[PET-OMAD-S (machine-learned potential)] ordered Mg0.6Zn0.4O (space group R-3m): volume = 9.5 Å³ per atom